Computed values

We ran evGW0@PBEsol on Pb$_{2}$TiO$_{4}$ (I4/mmm, No. 139) (at p = 12 GPa) and found that its calculated direct gap E$_{g}$,dir is 2.129 eV.